formula, symmetry, system, functional, remark, result, experiment
Fe7Ni3, "C2/m, No. 12", -, HSE, -, magnetic moment per atom 2.26 Bohr magnetons per atom, "Fe0.7Ni0.3 (alloy, fcc, Fm-3m): saturation moment per atom = 1.16 μB (powder, 5 K, 5 μm single-crystal particles, magnetization curve extrapolation)"
Ba2SrCaSe3S, "P1, No. 1", -, N12, doubtful: it includes the strain energy of another functional's geometry, configurational energy (Pm ordering taken as zero) 2.566 meV/atom, -
CaIn, Pm-3m, -, LDA, -, bulk modulus B_0 43 GPa, -
Sc5HfLi4, "P4/mmm, No. 123", -, PET-OMat-S (machine-learned potential), -, volume 21.6 Å^3/atom, -
SrYZn2Ga2, "P-3m1, No. 164", -, SevenNet-l3i5 (machine-learned potential), -, bulk modulus B_0 49 GPa, -
Mg2CoSn, P63/mmc, -, HSE, -, DOS within ~0.2 eV of E_F 0.336 states/eV per atom, -
ordered In0.5Al0.5As, "P3m1, No. 156", -, WC, -, effective mass of electrons 0.04 m_e, -
BeO (beryllia), "P42/mnm, No. 136", +1% equibiaxial strain in (100), mBEEF, -, threshold energy for strong absorption (10 per micrometer) 8.992 eV; reflectance at 589 nm 6.031 %; refractive index at 589 nm 1.651; extinction coefficient at 589 nm 0.000; refractive index at 193 nm 1.770; extinction coefficient at 193 nm 0.000, "unstrained BeO (hexagonal, P63mc): refractive index = 1.719 (293 K)"
LuNb2Al4, "I4/mmm, No. 139", +3% equibiaxial strain in (001), vdW-DF2, -, DOS within ~0.2 eV of E_F 0.567 states/eV per atom; strain energy per atom 22.86 meV/atom; mean in-plane normal stress in the tension-positive convention 5.912 GPa, -
Cu2HgGeTe4, "Ama2, No. 40", -, LDA, doubtful: it includes the strain energy of another functional's geometry, configurational energy (I-42m ordering taken as zero) 40.69 meV/atom, -
Zr3NbAl2C2, P-6m2, -, r²SCAN, -, mass per unit volume 5.568 g cm⁻³; mean nearest-neighbour distance 2.447 Å; a-axis length 3.264 Å; unit-cell edge length c 28.74 Å, -
HfZr2N, "Immm, No. 71", +1.5% equibiaxial strain in (001), SCAN, -, DOS within ~0.2 eV of E_F 0.515 states/eV per atom; Fermi-surface average of v_F 3.836 10⁵ m/s, -
TiCoNiAl, P42/mmc, -, HSE, -, DOS within ~0.4 eV of E_F 0.522 states/eV per atom, -
Hf3TaSe8, "P-3m1, No. 164", -, HSE, -, DOS within ~0.4 eV of E_F 0.195 states/eV per atom, -
MnIr2Zn, "P4/mmm, No. 123", -, GGA-PBEsol, not the ground state; doubtful, magnetic moment per atom 0.18 Bohr magnetons per atom, -
Y3PbB, "Pm-3m, No. 221", -, PET-OMat-S (machine-learned potential), -, Hill-averaged shear modulus G_H 52.93 GPa; VRH-averaged elastic modulus E 123.8 GPa; elastic stiffness constant C11 149.7 GPa; elastic stiffness constant C12 18.59 GPa; elastic stiffness constant C44 45.87 GPa; Poisson's ratio (Hill) 0.169, -